First-principles data

compound & symmetry & case & observed & method & remark & result \\
\hline
Ru$_5$Rh$_4$Pt & Pm, #6 & neutral Ru-on-Rh antisite (next to 2 Pt, 6 Rh and 4 Ru), 40-atom supercell & - & PBEsol & - & DOS near E$_F$ (about ±0.4 eV) 1.133 states/eV per atom \\
(110)-oriented CuInS$_2$ surface & Pnma, #62 & 9.2 Å thin film & bulk CuInS2 (phase not stated): band gap 1.45 eV (photocathode material) & HSE06 & - & calculated electronic band gap 1.80 eV \\
Hf$_4$BC$_3$ & Pm$\bar{3}$m, #221 & - & - & rev-vdW-DF2 & - & DOS near E$_F$ (about ±0.4 eV) 0.259 states/eV per atom \\
Pt$_2$Sn$_3$ & P6$_3$/mmc, #194 & substitutional Cu impurity at the Pt site, x_Cu = 8.33% & - & rev-vdW-DF2 & - & DOS near E$_F$ (about ±0.4 eV) 0.340 states/eV per atom \\
(001)-oriented W$_2$Mo$_{13}$ surface & P$\bar{1}$, #2 & 12.8 Å thin film & - & PBEsol & - & calculated electronic band gap 0.00 eV \\
Al$_7$SiP$_6$As$_2$ & Imm2, #44 & far configuration & - & HSE06 & doubtful: the run may have ended in a false, metastable or unconverged electronic or spin state & calculated largest eigenvalue gap in the neighborhood of the Fermi level 1.772 eV \\
Li2Si3GeAs6 & P1 & - & - & HSE06 & - & hole eff. mass (directional harmonic avg.) 0.533 m0; mixing enthalpy with respect to Imm2 LiGe$_2$As$_3$ and Imm2 LiSi$_2$As$_3$ 0.056 meV/atom \\
CaMg2Hf9N3 & P-3m1 & - & - & PBEsol & - & DOS near E$_F$ (about ±0.4 eV) 0.604 states/eV per atom; mixing enthalpy with respect to Pm$\bar{3}$m MgHf$_3$N and Pm$\bar{3}$m CaHf$_3$N 18.83 meV/atom \\
Lu$_5$SbTeO$_{12}$ & P1, #1 & - & - & HSE06+D3 & - & mixing enthalpy with respect to R$\bar{3}$ Sb$_6$TeO$_{12}$ and R$\bar{3}$ Lu$_6$TeO$_{12}$ 23.24 meV/atom \\
HfSe2 & Pca21 & - & HfSe2 (P-3m1): band gap 1.13 eV (n-type) & HSE06 & - & calculated electronic band gap 1.50 eV \\
Ba2CuAgF12 & C2/m & - & - & r²SCAN & - & E$_f$ -2.33 eV/atom \\
NiHf & P31m, #157 & - & - & r²SCAN & - & calculated electronic band gap 0.00 eV \\
Sr$_4$Au$_2$N & I4/mmm, #139 & - & - & SevenNet-0 (machine-learned potential) & - & E$_f$ -0.70 eV/atom \\
(100)-oriented Pd$_5$Au$_2$Te surface & I4/mmm, #139 & 8.1 Å thin film & - & PBEsol & - & workfunction 5.04 eV \\
KCaSbI6 & P312 & (11-20) surface, 7.8 Å film & - & AM05 & - & electron affinity (EA) 3.81 eV \\
K$_2$NaCuF$_6$ & Fm$\bar{3}$m, #225 & substitutional Au impurity at the Cu site, 1 of 4 replaced & - & optB88-vdW & - & total spin magnetic moment of the cell 4 μ_B; maximum atom-resolved spin moment 1.018 μ_B \\